Rh2Fe2YLaGeSi3 (P4mm) by PBEsol => total magnetic moment per atom 0.00 Bohr magnetons per atom
Rh4La2LiAs3 (P-4m2) by r2SCAN => total magnetic moment per atom 0.00 Bohr magnetons per atom
ZrMgAs2Se6 (P-1) by r2SCAN+rVV10 => total magnetic moment per atom 0.00 Bohr magnetons per atom
Co7B (Im-3m) by r2SCAN => total magnetic moment per atom 1.63 Bohr magnetons per atom
BeMg3O4 (Cmc21) by HSE06 => total magnetic moment per atom 0.00 Bohr magnetons per atom
Zr3CO4 (R-3m) by r2SCAN+rVV10 => total magnetic moment per atom 0.00 Bohr magnetons per atom
AlLiCs2F6 (Fm-3m) by r2SCAN => total magnetic moment per atom 0.00 Bohr magnetons per atom
CdTiRbAs2 (Cmme) by r2SCAN => total magnetic moment per atom 0.00 Bohr magnetons per atom
SnCr2BaS5 (I4/mmm) by r2SCAN => total magnetic moment per atom 0.00 Bohr magnetons per atom
Cs2IF (P4/nmm) by r2SCAN => total magnetic moment per atom 0.00 Bohr magnetons per atom
RhCa2Si (P-1) by r2SCAN => total magnetic moment per atom 0.00 Bohr magnetons per atom
ordered Rb0.75Li0.25O2 (I4/mmm) by r2SCAN (remark: the magnetic order is undecided) => total magnetic moment per atom 0.33 Bohr magnetons per atom
Zn4PtRh4Ge (R-3m) by r2SCAN => total magnetic moment per atom 0.00 Bohr magnetons per atom
TcSn4Na13O18 (C2) by r2SCAN+rVV10 => total magnetic moment per atom 0.00 Bohr magnetons per atom
MoIn2O6 (P41) by r2SCAN => total magnetic moment per atom 0.00 Bohr magnetons per atom
YNbPd2Se5 (P1) by r2SCAN+rVV10 => total magnetic moment per atom 0.00 Bohr magnetons per atom
Au2TiSi (Pmmm) by r2SCAN => total magnetic moment per atom 0.00 Bohr magnetons per atom
CaAg4O3 (P-1) by r2SCAN => total magnetic moment per atom 0.00 Bohr magnetons per atom
Mo2B2O9 (Pm) by r2SCAN => total magnetic moment per atom 0.00 Bohr magnetons per atom
ScMo2N3 (P63/mcm) by r2SCAN => total magnetic moment per atom 0.00 Bohr magnetons per atom
MoMnSi (Pnma) by r2SCAN => total magnetic moment per atom 0.00 Bohr magnetons per atom
FeInIrS5 (Cc) by r2SCAN+rVV10 => total magnetic moment per atom 0.00 Bohr magnetons per atom
BaCo4N2 (Cmmm) by r2SCAN (remark: the magnetic order is undecided) => total magnetic moment per atom 0.00 Bohr magnetons per atom
GeSe3 (C2221) by r2SCAN+rVV10 => total magnetic moment per atom 0.00 Bohr magnetons per atom